Within r2SCAN+rVV10, the removal of one surface atom as H2O(g) on initially bare tetragonal SrTiO3(001), SrO-ended, after adsorbing 2.5 HF per nm² (1.21 nm² cell) (remark: not checked against measurements; an upper bound) is found to have a removal energy (at the easiest site found, with any ligands taken from the surface) of 1.85 eV.
Within rev-vdW-DF2//r2SCAN+rVV10, the removal of one surface atom as SiI3(g) on initially unpassivated, dimerized silicon (100) in the buckled p(2×2) structure, after adsorbing 8.5 iodine atoms per nm² (1.18 nm² surface cell) (remark: not checked against measurements; a rebuilt layer, which a real surface needn't reach; an upper bound) is found to have a removal energy (at the easiest site found, with any ligands taken from the surface) of 1.44 eV.